DFT results

formula, functional, remark, dielectric layer mass density [g cm⁻³], electronic contribution to the insulator's dielectric constant
a-Ga₀.₆Zr₀.₄O₁.₇/4H-SiC gate stack, DFT (r2SCAN), a learned potential made the glass, 5.076, 3.842
a-Hf₀.₈In₀.₂O₁.₉/GaN gate stack, DFT (r2SCAN), a learned potential made the glass, 8.591, 4.115
a-Zr₀.₈Sn₀.₂O₂/4H-SiC gate stack, DFT (r2SCAN), a learned potential made the glass, 5.396, 4.369
a-Ga₀.₇La₀.₃O₁.₅/Si gate stack, DFT (r2SCAN), a learned potential made the glass; this method failed its lab check, 5.318, 3.570
a-P₀.₇Hf₀.₃O₂.₃₅/4H-SiC gate stack, DFT (r2SCAN), a learned potential made the glass, 3.306, 2.277
a-MgO/3C-SiC gate stack, DFT (r2SCAN), a learned potential made the glass; this method failed its lab check, 2.906, 2.899
a-Ga₀.₉Mg₀.₁O₁.₄₅/Ge gate stack, DFT (r2SCAN), a learned potential made the glass; this method failed its lab check, 4.902, 3.379
a-Al₂Mg₂O₅/4H-SiC gate stack, DFT (r2SCAN), a learned potential made the glass, 2.834, 2.681